First-principles data

TPSS gives cubic PbTiO3 [Pm-3m] (remark: doubtful) a mean electron mass of 0.69 m_e.

DFT (PBE) predicts that a two-dimensional (2D) nanosheet of copper bromide CuBr2 (remark: doubtful) has a net moment of 0.27 μB/atom.

MS2 predicts that the bismuth ruthenium iron oxide Bi2RuFeO6 [#25] (remark: doubtful) has a net moment of 0.33 μB/atom.

DFT-LDA gives PbSi2S [#8] (at a pressure of 1.5 GPa) a density of states within about 0.4 eV of the Fermi level of 0.268 states/eV per atom.

DFT (PBE) predicts that the Zr-Co-Ag compound Zr2CoAg [#38] has a volume of 18.6 Å³/atom.

DFT (r2SCAN) gives the lithium silver cobalt oxide LiAgCo2O4 [#194] a net moment of 0.00 μB/atom.

MEAM (force field) gives the Pd-Ni compound PdNi2 [#164] (ε_[0001] = -1%, uniaxial) an energy relative to the unstrained cell of 0.986 meV/atom and a uniaxial stress, positive in tension of -2.525 GPa.

DFT (PBEsol) gives NiAs-type TiTe a density of states within about 0.2 eV of the Fermi level of 0.749 states/eV per atom and a mean Fermi velocity of 2.032 10⁵ m/s.